Cd₂PdLa in Cmcm, No. 63 was studied in DFT-r2SCAN, where its net magnetic moment μ equals 0.00 μB per atom.